Task: estimate the HSE06 on r2SCAN geometries result for an O atom (bonded to 2 In and 2 Zn; 2.84 Å from the defect) at an O vacancy (charge +2; the missing O was bonded to 2 Ga and 1 Zn; nearest metals Ga at 2.1 Å, Ga at 2.7 Å, Zn at 2.7 Å, Ga at 3.4 Å and Zn at 3.9 Å) in amorphous InGaZnO4 quenched at 270 K/ps (remark: such values missed their lab check; a learned potential made the glass).
Answer: ¹⁷O NMR quadrupolar coupling parameter C_Q 2.52 MHz